monoclinic TaMo3 (space group C2/m, No. 12) by vdW-DF3-opt2 → DOS within ~0.2 eV of EF 0.472 states/eV per atom
CuAl2-type Ta2Ni, As-for-Ni substitution (AsNi), 1/8 substitution by SevenNet-l3i5 (machine-learned potential) → substitution energy -0.51 eV
cubic MgLa2Zn(110) surface (space group Fm-3m, No. 225), slab thickness = 13.4 Å by HSE06 (remark: doubtful: it includes the strain energy of another functional's geometry) → surface energy per unit area 0.79 J m⁻²
tetragonal CoNiCu3Al5(110) surface (space group P4mm, No. 99), slab thickness = 8.2 Å by LDA (remark: doubtful: it includes the strain energy of another functional's geometry) → surface energy per unit area 1.64 J m⁻²
orthorhombic CrMoAs2 (space group Pmc21, No. 26) by SevenNet-0 (machine-learned potential) → volume 15.9 Å^3/atom
monoclinic Sn3Ge4S3Te4 (space group Cm, No. 8), neutral vacant S site (VS) (site 1 of 3), supercell size: 42 atoms, reference: pure elements by r2SCAN → formation enthalpy 2.36 eV
A15 Nb3Si (space group Pm-3n), Cu substituting for Nb, 1 in 24 by r2SCAN → substitution energy 0.61 eV
monoclinic NaAg11Sb4O16 (space group P2, No. 3) by HSE06 → calculated band-gap energy 1.25 eV
tetragonal SnTe3 (space group P4/mmm, No. 123) by r²SCAN+rVV10 → DOS within ~0.2 eV of EF 0.466 states/eV per atom
tetragonal Rb2SrSnTe4 (space group I-42m, No. 121) by r2SCAN → volume 39.8 Å^3/atom
Mg3Pb4S3Se4 (space group R3m) by r2SCAN → a-axis lattice constant 4.055 Å, unit-cell edge length c 71.65 Å
rhombohedral Ti6NbMoC4 (space group R3m, No. 160), Pb-for-Ti substitution (PbTi) (site 1 of 2), 1/12 substitution by PBEsol → substitution energy 3.49 eV